First-principles data

1. alpha-Zn3P2 [P42/nmc]: r2SCAN calculated band gap 0.67 eV [experiment: band gap 1.5 eV (tetragonal, direct)]